Computed values

Calculations on B4 Zn₀.₆₇Mg₀.₃₃O with 2.08% S occupancy of the anion site (cell and ions relaxed to zero stress, single Zn₃₂Mg₁₆O₄₇S SQS cell) with r2SCAN+rVV10 yield a calculated density of 4.772 g/cm^3, an effective polar phonon frequency perpendicular to c of 438 1/cm and an effective polar phonon frequency for E ∥ c of 403 1/cm. Calculations on wurtzite GaN co-doped with Zn (4.17% of cation sites) and Zr (4.17% of cation sites) (stress-free, Ga₄₄Zn₂Zr₂N₄₈ SQS supercell, one configuration, monodomain) with DFT (PBEsol) (remark: not checked against measurements) yield a stiffness tensor element c11 of 325 GPa, a stiffness tensor element c12 of 129 GPa, a stiffness tensor element c13 of 99 GPa, a stiffness tensor element c33 of 350 GPa and a stiffness tensor element c44 of 85 GPa. With DFT-LDA, we obtain for polar o-phase Hf₀.₅Zr₀.₅O₂ (Pca2_1) doped with Y on 6.25% of cation sites, with 1.56% of the O sites vacant for charge compensation and a further 1.56% vacant uncompensated (mechanically free, single Hf₁₅Zr₁₅Y₂O₆₂ SQS, monodomain, long axis as 1, polarization as 3, sign of P taken from the fluorite reference) (remark: not checked against measurements) a stiffness tensor element c44 of 84 GPa, a stiffness tensor element c55 of 84 GPa and a stiffness tensor element c66 of 121 GPa. With r2SCAN + Boltzmann transport with a constant relaxation time, we obtain for KAu5 (space group P6/mmm) (r2SCAN structure) (remark: this method missed its lab check on Hall coefficients for a constant mean free path) an ordinary Hall effect (OHE) coefficient in a weak a-axis magnetic field at 295 K (negative for electrons) of -0.671 ×10⁻¹⁰ m³/C, a low-field ordinary Hall coeff. (295 K, B ∥ c, n-type negative) of -3.28 ×10⁻¹⁰ m³/C and an ordinary Hall effect (OHE) coefficient averaged over orientations at 295 K (weak field, negative for electrons) of -1.54 ×10⁻¹⁰ m³/C. With r2SCAN meta-GGA, we obtain for Sc on Rh's site at the intrinsic stacking fault on (111) in cubic Rh (metallic rhodium) (space group Fm-3m) a Q_Bader(Sc), site nearest the fault plane of 1.56 e, a dNN(Sc), site closest to fault plane of 2.698 Å, a QTAIM charge of Sc at a site remote from the fault of 1.57 e, a distance between Sc and its closest neighboring atom, far from the fault of 2.702 Å and a relaxation volume at a bulk-like site far from the fault plane of 4.0 Å^3. Calculations on the gas-phase ion-pair formation e⁻ + Si(OH)(OtBu) → Si(OtBu)⁺ + OH⁻ + e⁻ with CCSD(T)//ωB97X-D3(BJ) (remark: not checked against measurements) yield a thermochemical threshold at 0 K of 9.41 eV. Calculations on the surface reaction CoI(ads) → Co(ads) + I(ads) on Co/Si-terminated CoSi(100) with harmonic transition-state theory on rev-vdW-DF2 (remark: this method missed its lab check on barriers) yield a decadic logarithm of the forward rate coefficient in s⁻¹ at 200 °C of 3.7, a decadic logarithm of the forward rate coefficient in s⁻¹ at 300 °C of 5.2, a decadic logarithm of the forward rate coefficient in s⁻¹ at 400 °C of 6.3 and a lg(k_rev/s⁻¹) at 300 °C, site-normalised, unit coverages of 11.7. With a collision-limit estimate on ωB97M(2)//PBE0-D3(BJ), we obtain for the gas-phase reaction Si(NMe2)3(OSiMe3) → Si(NMe2)3 + OSiMe3 (remark: not checked against measurements) a log10 of an upper bound on the high-pressure rate constant in s⁻¹ at 200 °C of -44.2, a log10 of an upper bound on the high-pressure rate constant in s⁻¹ at 300 °C of -32.8 and a log10 of an upper bound on the high-pressure rate constant in s⁻¹ at 400 °C of -24.8. With rev-vdW-DF2, we obtain for the band of the antisymmetric Si-H stretch of SiH3 bonded to Si (4 modes per cell) at the reacting site after the step Si2H6(g) → SiH3* + SiH3* (at the two atoms of one dimer (bare Si and bare Si)) on Si₀.₅Ge₀.₅(001) slab with 2×1 reconstruction and H passivation of the remaining surface sites (slab model with a cell area of 2.5 nm²) (remark: the product may have lower forms) a d_avg of the bonds involved in the stretching mode of 1.497 Å. Calculations on an O atom (bonded to 1 In and 3 Zn at 1.98 to 2.27 Å) in a-InZnO (In:Zn = 1:3) (pristine, quenched model 4) with LAK on r2SCAN geometries (remark: such values missed their lab check; a learned potential made the glass) yield a C_Q(¹⁷O) of 1.92 MHz. With r2SCAN meta-GGA, we obtain for an In atom (bonded to 5 O; to 6 O without the defect; 3.59 Å from the defect) at an O vacancy holding one H (charge +1; as H on metal; the missing O was bonded to 2 Ga and 1 Zn; nearest metals Ga at 1.8 Å, Ga at 2.1 Å, Zn at 2.7 Å, In at 3.6 Å and In at 3.9 Å) in low-density non-crystalline InGaZnO₄ (mass density 5.24 g/cm³) (remark: such values missed their lab check, which had only other elements; a learned potential made the glass) a ¹¹⁵In C_Q of -311 MHz and an electric field gradient asymmetry parameter of 0.41. With HSE06-D3(BJ)//r2SCAN+rVV10, we obtain for the reaction O-H* + Mo(cht)(CO)3 → O-Mo(CO)3(cht·H)* (Mo(cht)(CO)3 = tricarbonyl(cycloheptatriene)molybdenum) at a full inhibitor layer of butylphosphonic acid (bound by BuPO3H2 + OH* → PC4H10O3* + H2O; 3.4 per nm²), less one molecule per cell, on a-SiO₂ slab with 4.1 surface OH per nm² (1.45 nm² periodic slab model) (remark: not checked against measurements; one patch of a glass that a learned potential made; the slab has a lower form) an apparent barrier (transition state vs. separated reactants) of 0.66 eV, a transition-state energy relative to the adsorbed state of 1.38 eV, an inhibitor-induced shift in transition-state energy (inhibited minus uninhibited surface, each at its best site) of 0.69 eV and a reaction energy to the adsorbed products, relative to the separated reactants of 0.62 eV. Calculations on Ge on a lattice site adjacent to a H interstitial (Ge_Si–Hᵢ) in diamond cubic elemental silicon (N↑ − N↓ equivalent to 1 μB at q = 0 and 0 μB at q = -1, higher-lying local minimum at q = 0) with HISS (remark: one charge is never the lowest (negative U); such values missed their lab check) yield a vertical photoluminescence energy for electron capture at charge 0 of 0.63 eV, a vertical optical transition energy for electron ionization at q = -1 of 0.95 eV, a vertical emission energy for radiative capture of a hole by the defect in charge state -1 of 0.47 eV and a vertical optical transition energy for hole ionization at q = 0 of 0.79 eV. Calculations on an adlayer of CH3 on Ru(10-15) (1.35 nm² cell) with r2SCAN+rVV10//rev-vdW-DF2 yield a ΔE_ads per adsorbate (mean, 0.7 nm^-2, negative = exothermic) of -2.60 eV, a ΔE_ads per adsorbate (mean, 3.0 nm^-2, negative = exothermic) of -2.57 eV, a ΔE_ads per adsorbate (mean, 4.4 nm^-2, negative = exothermic) of -2.40 eV, a ΔE_ads per adsorbate (mean, 5.9 nm^-2, negative = exothermic) of -2.29 eV, a ΔE_ads per adsorbate (mean, 7.4 nm^-2, negative = exothermic) of -2.23 eV and a ΔE_ads per adsorbate (mean, 8.9 nm^-2, negative = exothermic) of -2.13 eV. Calculations on LaMgAg (space group P-62m) (r2SCAN structure) with r2SCAN+SOC + Boltzmann transport with a constant relaxation time (remark: the same calculation in r2SCAN missed its lab check on Hall coefficients for a constant mean free path) yield an ordinary Hall effect (OHE) coefficient in a weak a-axis magnetic field at 295 K (negative for electrons) of 1.61 ×10⁻¹⁰ m³/C, a low-field ordinary Hall coeff. (295 K, B ∥ c, n-type negative) of 9.09 ×10⁻¹⁰ m³/C and an ordinary Hall effect (OHE) coefficient averaged over orientations at 295 K (weak field, negative for electrons) of 4.10 ×10⁻¹⁰ m³/C. With rev-vdW-DF2, we obtain for atomic oxygen overlayer on the nickel (111) surface (periodic surface cell of 0.85 square nanometres) (remark: a forced packing, past saturation) a work function Φ at 18.9 nm⁻² of 7.25 eV and a mean Bader charge per adsorbate at 18.9 per nm² of -0.64 e.